Compound & Space group & System & Theory & Remark & Substitution energy [eV] \\
\hline
Ag2In2SiS6 & Cc & Sb substituting for Si, 1 in 4 & DFT-PBEsol & doubtful & 2.9 \\
sodium hexafluorogallate & R$\bar{3}$ & Zn incorporated on the Ga sublattice ($\mathrm{Zn_{Ga}}$), 1 out of 4 & BEEF-vdW & doubtful: it includes the strain energy of another functional's geometry & 4.1 \\
TaW$_4$Mo$_3$ & Pmmm & Re incorporated on the Mo sublattice ($\mathrm{Re_{Mo}}$) (site 1 of 2), 1 out of 12 & BEEF-vdW & doubtful: it includes the strain energy of another functional's geometry & 0.0 \\
disilicon dinitride oxide & Cmc2$_1$ & Au incorporated on the Si sublattice ($\mathrm{Au_{Si}}$), 1 out of 16 & DFT-PBEsol & - & 10.0 \\
Ta5As2P3 & P-6m2 & S substituting for P (site 2 of 2), 1 in 9 & PET-OMat-S (machine-learned potential) & - & 0.2 \\
Ca$_2$MgCu$_2$ & P$\bar{3}$m1 & Cd incorporated on the Mg sublattice ($\mathrm{Cd_{Mg}}$), 1 out of 6 & PET-OMat-S (machine-learned potential) & - & 0.0 \\
Ni$_3$InN & Pm$\bar{3}$m & Cd incorporated on the In sublattice ($\mathrm{Cd_{In}}$), 1 out of 8 & PET-OMat-S (machine-learned potential) & - & -0.1 \\
wurtzite GaAs & P63mc & Te substituting for Ga, 1 in 18 & DFT-r2SCAN & doubtful & 3.5 \\
Mg$_2$Cd$_2$ZnTe$_5$ & Cm & As incorporated on the Te sublattice ($\mathrm{As_{Te}}$) (site 1 of 5), 1 out of 15 & r2SCAN+D3(BJ)-ATM & - & 1.9 \\
calcium orthostannate & Pbam & Mo incorporated on the Ca sublattice ($\mathrm{Mo_{Ca}}$), 1 out of 8 & TM & doubtful: it includes the strain energy of another functional's geometry & 6.0 \\
Cd$_2$Hg$_2$SeTe$_3$ & Pmm2 & Au incorporated on the Hg sublattice ($\mathrm{Au_{Hg}}$), 1 out of 8 & r2SCAN+D4 & - & 0.9 \\
Mg3HgSe4 & P-43m & As substituting for Se, 1 in 16 & DFT-HSE06 & doubtful: it includes the strain energy of another functional's geometry & 3.1 \\
Ti2Ag & I4/mmm & Pb substituting for Ag, 1 in 9 & DFT-PBEsol & - & 0.2 \\
Chevrel-phase Mo$_3$S$_4$ & - & Sb incorporated on the Mo sublattice ($\mathrm{Sb_{Mo}}$), 1 out of 12 & r2SCAN+rVV10 & - & 3.7 \\
MgRuIrGe & F$\bar{4}$3m & Ca incorporated on the Mg sublattice ($\mathrm{Ca_{Mg}}$), 1 out of 8 & DFT-PBEsol & doubtful & 1.1 \\
hafnium disilicide & C2/c & Nb incorporated on the Hf sublattice ($\mathrm{Nb_{Hf}}$), 1 out of 10 & DFT-r2SCAN & - & 0.6 \\